Simulation summary

According to r2SCAN with semicore states, a Zn atom (bonded to 4 O at 1.94 to 2.00 Å) in melt-quenched amorphous InGaZnO₄ (quench rate 270 K/ps) (melt-quench model no. 4, without defects) (remark: such values missed their lab check; a learned potential made the glass) has a QCC C_Q for Zn-67 of -12.5 MHz.